Computed values

With r2SCAN+rVV10 with HSE06 band edges, we obtain for the Pt_{Mo} defect in 2H-MoS₂ (remark: spin-orbit coupling matters here, and is left out; less sure for a partly filled d or f shell; a charge may not be stable) a (2−/1−) level relative to the valence band maximum of 1.35 eV and a (2−/1−) level's depth below the conduction band minimum of 0.12 eV.

With r2SCAN, we obtain for the Nb_{Al} defect in α-Al₂O₃ (lowest-energy structure taken separately for each charge) (remark: not checked against measurements) a (0/1+) level relative to the valence band maximum of 3.99 eV, a pressure coefficient of the (+1/0) transition level relative to the valence band maximum of 7 meV/GPa and a shift per unit pressure of the (+1/0) trap depth measured from the conduction band edge, EC − ET of 43 meV/GPa.

Calculations on the V_{C} defect in 3C-SiC (lowest-energy structure taken separately for each charge) with DD-r2SCAN (remark: not checked against measurements) yield a (0/1+) level relative to the valence band maximum of 2.02 eV, a pressure coefficient of the (+1/0) transition level relative to the valence band maximum of -5 meV/GPa and a shift per unit pressure of the (+1/0) trap depth measured from the conduction band edge, EC − ET of 3 meV/GPa.

With HSE06, we obtain for the W_{Pb} defect in Pb₂ZrTiO₆ in R3m (site 3a, first coordination shell 9 × O, average site–O distance 2.77 Å) (remark: spin-orbit coupling matters here, and is left out; less sure for a partly filled d or f shell; the host's gap is unsure) a (3+/4+) level relative to the valence band maximum of 2.52 eV, a (3+/4+) level's depth below the conduction band minimum of 1.41 eV, a (2+/3+) level relative to the valence band maximum of 2.77 eV, a (2+/3+) level's depth below the conduction band minimum of 1.16 eV, a (0/2+) level relative to the valence band maximum of 2.90 eV and a (0/2+) level's depth below the conduction band minimum of 1.03 eV.

Calculations on the Fᵢ defect in ordered Hf₀.₅Zr₀.₅O₂ in Cmmm with DD-RSH-CAM (remark: a lower state may be missing; the guest may have taken a host atom's site; this method missed its lab check) yield a (1−/1+) level relative to the valence band maximum of 2.85 eV and a (1−/1+) level's depth below the conduction band minimum of 3.60 eV.

Calculations on the N_O defect in a-In-Ga-Zn-O with a cation ratio of In:Ga:Zn = 4:1:1 (at the oxygen site bound to gallium at 1.85 and 1.87 Å and to indium at 2.13 Å before defect formation) with HSE06 (remark: a learned potential made the glass; not checked against measurements, and a related check on crystals missed; one site in one model) yield a (1−/1+) level relative to the valence band maximum of 1.44 eV.

With DD-RSH-CAM, we obtain for the Ge_{Ti} defect in anatase TiO₂ in I4₁/amd a (0/1+) level relative to the valence band maximum of 1.42 eV and a (0/1+) level's depth below the conduction band minimum of 3.24 eV.

With HSEsol, we obtain for Y on Si's site in diamond cubic Si in Fd-3m (in its lowest form at each charge) a (0/1+) level relative to the valence band maximum of 0.26 eV, a pressure coefficient of the (+1/0) transition level relative to the valence band maximum of -2 meV/GPa and a shift per unit pressure of the (+1/0) trap depth measured from the conduction band edge, EC − ET of -15 meV/GPa.

Calculations on Ru on Y's site in YAG (Y3Al5O12) in Ia-3d with HSE06 (remark: less sure for a partly filled d or f shell; the host's gap may be too narrow) yield a (2−/1−) level relative to the valence band maximum of 5.39 eV and a (2−/1−) level's depth below the conduction band minimum of 0.91 eV.

Calculations on single Ni adatom on a freestanding 1T-PtSe₂ monolayer with HSE06 (remark: such values missed their lab check) yield a (1−/0) level relative to the valence band maximum of 1.62 eV, a (1−/0) level's depth below the conduction band minimum of 0.36 eV and an ε(0/-1) − E_vac of -4.51 eV.

With G₀W₀@r2SCAN + r2SCAN relaxation energies, we obtain for the Agᵢ defect in monoclinic HfO₂ in P2₁/c (remark: a lower state may be missing; less sure for a partly filled d or f shell; the carriers may be the host's own; an unsure finite-size correction; the host's gap may be too narrow; not converged with the cell's size; not checked against measurements) a (2+/3+) level relative to the valence band maximum of 1.09 eV.

With G₀W₀@r2SCAN + r2SCAN relaxation energies, we obtain for the Pb_{Si} defect in sinoite (Si₂ON₂) (remark: spin-orbit coupling matters here, and is left out; a charge may not be stable; an unsure finite-size correction; the carriers may be the host's own; the host's gap may be too narrow; not converged with the cell's size; not checked against measurements) a (4−/2−) level relative to the valence band maximum of 7.17 eV.

Calculations on the Ru_{In} defect in ordered In₀.₁₂₅Al₀.₈₇₅N in Cm (ordered alloy) with HSE06 (remark: less sure for a partly filled d or f shell; the host's gap may be too narrow) yield a (2−/1−) level relative to the valence band maximum of 4.22 eV and a (2−/1−) level's depth below the conduction band minimum of 0.33 eV.

With r2SCAN, we obtain for O_i in a-In-Ga-Zn-O (In:Ga:Zn = 5:1:3) (at a site where it rests at charge 0 as a peroxide ion, with O bonded to Zn at 2.02 Å, Zn at 2.03 Å, In at 2.40 Å, and O bonded to In at 2.13 Å, In at 2.14 Å) (remark: a learned potential made the glass; not checked against measurements, and a related check on crystals missed; one site in one model; includes a lasting rearrangement of the glass) a (2−/0) level relative to the valence band maximum of 0.42 eV.

Calculations on a vacancy of W in free-standing monolayer WS2 (2H) under 2% biaxial tension with r2SCAN+rVV10 (remark: such values missed their lab check) yield a (0/1+) level relative to the valence band maximum of -0.42 eV, a (0/1+) level's depth below the conduction band minimum of 1.89 eV, an ε(+1/0) − E_vac of -6.23 eV, a (1−/0) level relative to the valence band maximum of 0.85 eV, a (1−/0) level's depth below the conduction band minimum of 0.62 eV and an ε(0/-1) − E_vac of -4.97 eV.

With r2SCAN with HSE06 band edges, we obtain for the Ta_{Ge} defect in zinc-blende Ge₀.₅Si₀.₅ (remark: spin-orbit coupling matters here, and is left out; less sure for a partly filled d or f shell; a charge may not be stable) a (0/1+) level relative to the valence band maximum of 0.09 eV and a (0/1+) level's depth below the conduction band minimum of 1.00 eV.

Calculations on the Alᵢ defect in zinc-blende InAs in F4̄3m with DD-RSH-CAM (remark: a lower state may be missing; spin-orbit coupling matters here, and is left out; a less sure level; this method missed its lab check) yield a (2+/3+) level relative to the valence band maximum of 0.47 eV and a (2+/3+) level's depth below the conduction band minimum of 0.06 eV.

With DD-RSH-CAM, we obtain for the Oᵢ defect in B₄C in Cm (remark: a lower state may be missing; a charge may not be stable; this method missed its lab check) a (2−/0) level relative to the valence band maximum of 4.00 eV and a (2−/0) level's depth below the conduction band minimum of 0.02 eV.

With HSE06, we obtain for the Li_{Ga} defect in ZnInGaO₄ in R3m (remark: the host's gap may be too narrow) a (2−/1−) level relative to the valence band maximum of 1.61 eV and a (2−/1−) level's depth below the conduction band minimum of 1.45 eV.

With DD-RSH-CAM, we obtain for the Agᵢ defect in beta-Si₃N₄ (remark: a lower state may be missing; less sure for a partly filled d or f shell; this method missed its lab check) a (0/1+) level relative to the valence band maximum of 5.33 eV, a (0/1+) level's depth below the conduction band minimum of 1.55 eV, a (1−/0) level relative to the valence band maximum of 5.57 eV, a (1−/0) level's depth below the conduction band minimum of 1.31 eV, a (3−/1−) level relative to the valence band maximum of 5.92 eV and a (3−/1−) level's depth below the conduction band minimum of 0.96 eV.

With r2SCAN+rVV10 with spin–orbit coupling, we obtain for a freestanding β-phase ZrNCl monolayer with one Cl atom replaced by N (remark: such values missed their lab check) a (2−/0) level relative to the valence band maximum of 1.54 eV, a (2−/0) level's depth below the conduction band minimum of 0.65 eV and an ε(0/-2) − E_vac of -5.40 eV.

With HSE06, we obtain for the S_{O} defect in HfSiO₄ in I4₁/amd (remark: the host's gap may be too narrow) a (2+/4+) level relative to the valence band maximum of 1.36 eV, a (2+/4+) level's depth below the conduction band minimum of 5.85 eV, a (0/2+) level relative to the valence band maximum of 1.77 eV, a (0/2+) level's depth below the conduction band minimum of 5.44 eV, a (2−/0) level relative to the valence band maximum of 6.11 eV and a (2−/0) level's depth below the conduction band minimum of 1.10 eV.

With r2SCAN with HSE06 band edges, we obtain for the Bᵢ defect in cubic AlAs (remark: a lower state may be missing) a (0/1+) level relative to the valence band maximum of 1.31 eV, a (0/1+) level's depth below the conduction band minimum of 0.78 eV, a (1−/0) level relative to the valence band maximum of 1.64 eV and a (1−/0) level's depth below the conduction band minimum of 0.45 eV.

Calculations on a vacancy of In in free-standing monolayer InSe with dielectric-dependent range-separated hybrid r2SCAN (remark: one charge is never the lowest in HSE06 (negative U); such values missed their lab check) yield a (0/1+) level relative to the valence band maximum of 1.32 eV, a (0/1+) level's depth below the conduction band minimum of 1.86 eV, an ε(+1/0) − E_vac of -5.62 eV, a (1−/0) level relative to the valence band maximum of 1.22 eV, a (1−/0) level's depth below the conduction band minimum of 1.96 eV and an ε(0/-1) − E_vac of -5.72 eV.

With r2SCAN, we obtain for the Pb_{Ga} defect in monoclinic Ga₂O₃ (lowest-energy structure taken separately for each charge) (remark: not checked against measurements) a (1−/1+) level relative to the valence band maximum of 2.49 eV, a pressure coefficient of the (+1/-1) transition level relative to the valence band maximum of 28 meV/GPa and a shift per unit pressure of the (+1/-1) trap depth measured from the conduction band edge, EC − ET of 17 meV/GPa.

With HSE06, we obtain for the Hf_{C} defect in cubic diamond (C) (N↑ − N↓ equivalent to 1 μB at q = +1 and 0 μB at q = 0) a (0/1+) level relative to the valence band maximum of 0.51 eV and a (0/1+) level's depth below the conduction band minimum of 4.79 eV.

With dielectric-dependent range-separated hybrid r2SCAN, we obtain for Au adsorbed on free-standing single-layer 2H-MoTe₂ (remark: such values missed their lab check) a (0/1+) level relative to the valence band maximum of 0.44 eV, a (0/1+) level's depth below the conduction band minimum of 1.47 eV, an ε(+1/0) − E_vac of -4.96 eV, a (1−/0) level relative to the valence band maximum of 1.40 eV, a (1−/0) level's depth below the conduction band minimum of 0.50 eV and an ε(0/-1) − E_vac of -4.00 eV.

With HISS, we obtain for the S_{O} defect in monoclinic ZrO₂ (O site type: 3 × Zr at mean 2.09 Å, spin polarization 1 μB at q = +3 and 0 μB at q = +2, metastable minimum used for q = +2) (remark: it has rearranged away from the named sites; one charge is never the lowest (negative U); this method missed its lab check) a (2+/3+) level relative to the valence band maximum of 1.48 eV and a (2+/3+) level's depth below the conduction band minimum of 4.65 eV.

With HSEsol, we obtain for the La_{Zr} defect in zircon-type ZrSiO₄ (lowest-energy structure taken separately for each charge) (remark: not checked against measurements) a (0/1+) level relative to the valence band maximum of 0.12 eV, a pressure coefficient of the (+1/0) transition level relative to the valence band maximum of -2 meV/GPa and a shift per unit pressure of the (+1/0) trap depth measured from the conduction band edge, EC − ET of 27 meV/GPa.

With HSE06, we obtain for interstitial Ta in rutile SnO2 in P42/mnm (remark: a lower state may be missing; spin-orbit coupling matters here, and is left out; less sure for a partly filled d or f shell; an unsure finite-size correction; the host's gap may be too narrow; this method missed its lab check) a (3+/5+) level relative to the valence band maximum of 2.23 eV and a (3+/5+) level's depth below the conduction band minimum of 0.63 eV.

With rev-vdW-DF2, we obtain for In on Sn's site in free-standing monolayer 1T-SnSe2 (remark: its spin or shape changed in this method; such values missed their lab check) a (1+/2+) level relative to the valence band maximum of -0.52 eV, a (1+/2+) level's depth below the conduction band minimum of 1.23 eV and an ε(+2/+1) − E_vac of -6.69 eV.

With dielectric-dependent range-separated hybrid r2SCAN, we obtain for Ta_Mo–V_Se complex in free-standing monolayer 2H-MoSe₂ (remark: depends on the cell's size; a charge is only barely stable; such values missed their lab check) a (0/1+) level relative to the valence band maximum of 0.00 eV, a (0/1+) level's depth below the conduction band minimum of 2.43 eV and an ε(+1/0) − E_vac of -5.98 eV.